According to r2SCAN+rVV10//rev-vdW-DF2, the decomposition of surface-bound CH3CH2CH to surface-bound CH3CH2C and hydrogen adatom on Ir(111) (remark: the same calculation in rev-vdW-DF2 missed its lab check; the saddle is mainly another motion than the bond's breaking) has an activation barrier from the adsorbed reactant of 0.07 eV.
According to r2SCAN+rVV10//rev-vdW-DF2, the reaction Cu(Me-amd)* → Cu* + Me-amd* on Cu(111) (Me-amd: N,N'-dimethylacetamidinate) (remark: the same calculation in rev-vdW-DF2 missed its lab check; the saddle has no imaginary mode on a rigid slab) has an activation barrier from the adsorbed reactant of 0.20 eV and an energy of the transition state relative to the gas-phase reactant of -3.41 eV.
According to optB88-vdW//rev-vdW-DF2, the reaction SiOC(CH3)(CHC(CH3)(O))* → acac* + Si* on Si-terminated IrSi(011) (axes b < a < c) (acac: acetylacetonate) (remark: the same calculation in rev-vdW-DF2 missed its lab check) has an activation barrier from the adsorbed reactant of 1.01 eV.
At the r2SCAN+rVV10//rev-vdW-DF2 level, *CH3OH → *CH3O + *H on t-MoSi2(112) (tetragonal phase, Si-terminated) (remark: the same calculation in rev-vdW-DF2 missed its lab check) shows an activation barrier from the adsorbed reactant of 0.48 eV and an energy of the transition state relative to the gas-phase reactant of -0.35 eV.